| compound | symmetry | system | theory | remark | result |
|---|---|---|---|---|---|
| BiCu<sub>3</sub>Mg<sub>2</sub> | R-3m, #166 | - | MACE-MPA-0 (machine-learned potential) | - | shear modulus (Hill average) 19.93 GPa; Young's modulus (Hill average) 53.34 GPa; elastic constant C11 113.3 GPa; elastic constant C12 54.13 GPa; elastic constant C13 38.53 GPa; elastic constant C33 53.24 GPa |
| Sc3TiRh2 | P4mm | - | LDA | - | density of states within about 0.2 eV of the Fermi level 1.466 states/eV per atom |
| AuCdNi<sub>2</sub> | P4/mmm, #123 | +1% uniaxial deformation along [100] | GGA-PBEsol | - | lowest optical phonon at the zone centre (negative if imaginary) 80.99 cm⁻¹ |
| F<sub>6</sub>SnSr | P312, #149 | - | r²SCAN | without LO-TO splitting | highest zone-center phonon 589 cm-1 |